DFT results

D022 vanadium trialuminide, -1.6% [100] uniaxial strain / PBEsol / lowest zone-center optical phonon frequency (negative if imaginary) 222.4 cm⁻¹
monoclinic Al₂B₂GaP₅ (Cm, No. 8), +4.5% [010] uniaxial strain / PBEsol / lowest zone-center optical phonon frequency (negative if imaginary) 102.6 cm⁻¹
monoclinic Co₇NiTi₄ (P2/m, No. 10), pressurized to 10 GPa / EAM (force field) / lowest zone-center optical phonon frequency (negative if imaginary) 69.42 cm⁻¹
trigonal Cr₂MoN₄V (P3m1, No. 156), ε_biax = +2.4% in the (0001) plane, all other strains zero / MACE-MPA-0 (machine-learned potential) / lowest zone-center optical phonon frequency (negative if imaginary) 111.4 cm⁻¹